Computed values

wurtzite GaN, Li_Ga, charge 0, spin 1, about Cs symmetry, nucleus: Ga with 4 N at 1.89 to 1.97 Å, 3.86 Å from the atom with the most spin, mean of 2 alike | PBEsol on HSE06 geometries | nuclear quadrupole coupling constant (NQCC) of gallium-69: -16.8 MHz | ∫(ρ↑ − ρ↓) dV over the atom's Voronoi cell: -0.001 electrons